First-principles data

With PET-OMAD-S (machine-learned potential), we obtain for tetragonal AgAuMg₂Ba in I4mm an incompressibility of 42 GPa.